r²SCAN+rVV10 run on SrScAs (space group I4/mmm) finished: absorption of a small sphere in water (400 to 700 nm) = 9.5 μm²/μm³, absorption of a small sphere in water (700 to 1350 nm) = 9.5 μm²/μm³
r²SCAN+rVV10 run on CuAsSe2 (space group Cm, #8) finished: absorption of a small sphere in water (400 to 700 nm) = 8.9 μm²/μm³, absorption of a small sphere in water (700 to 1350 nm) = 2.3 μm²/μm³
r2SCAN meta-GGA run on HfPt (space group Pnma) finished: absorption of a small sphere in water (400 to 700 nm) = 14 μm²/μm³, absorption of a small sphere in water (700 to 1350 nm) = 5.9 μm²/μm³
r2SCAN meta-GGA run on V5CP2 (space group Pbam, #55) finished: absorption of a small sphere in water (400 to 700 nm) = 13 μm²/μm³, absorption of a small sphere in water (700 to 1350 nm) = 3.9 μm²/μm³
r²SCAN+rVV10 run on Ba4SnTeI2 (space group P2/m, #10) finished: absorption of a small sphere in water (400 to 700 nm) = 11 μm²/μm³, absorption of a small sphere in water (700 to 1350 nm) = 5.6 μm²/μm³
r2SCAN meta-GGA run on CuAsTe (space group Pnma, #62) finished: absorption of a small sphere in water (400 to 700 nm) = 13 μm²/μm³, absorption of a small sphere in water (700 to 1350 nm) = 5.7 μm²/μm³
r2SCAN meta-GGA run on Ag5BiS5 (space group C2/m) finished: absorption of a small sphere in water (400 to 700 nm) = 12 μm²/μm³, absorption of a small sphere in water (700 to 1350 nm) = 14 μm²/μm³
r2SCAN meta-GGA run on BaMg4Ag2Au (space group R-3m, #166) finished: absorption of a small sphere in water (400 to 700 nm) = 20 μm²/μm³, absorption of a small sphere in water (700 to 1350 nm) = 4.0 μm²/μm³
r²SCAN+rVV10 run on rock-salt AmSb finished: absorption of a small sphere in water (400 to 700 nm) = 22 μm²/μm³, absorption of a small sphere in water (700 to 1350 nm) = 12 μm²/μm³
r²SCAN+rVV10 run on CaMgBi2 (space group P4/nmm, #129) finished: absorption of a small sphere in water (400 to 700 nm) = 9.2 μm²/μm³, absorption of a small sphere in water (700 to 1350 nm) = 12 μm²/μm³
r2SCAN meta-GGA run on Sr4ZnSi3 (space group Pmm2, #25) finished: absorption of a small sphere in water (400 to 700 nm) = 15 μm²/μm³, absorption of a small sphere in water (700 to 1350 nm) = 6.7 μm²/μm³
r²SCAN+rVV10 run on BaIn2As2 (space group R-3m) finished: absorption of a small sphere in water (400 to 700 nm) = 6.8 μm²/μm³, absorption of a small sphere in water (700 to 1350 nm) = 1.0 μm²/μm³